{"formula": "C_Si–H complex near the SiO₂/4H-SiC(11-20) interface", "case": "6.8 Å into the 4H-SiC from interface 1", "xc": "HSE06", "remark": "one site in one model", "net spin moment, q = 0 [μB]": 1, "highest Hirshfeld atomic spin density, on C, q = 0 [μB]": 0.42}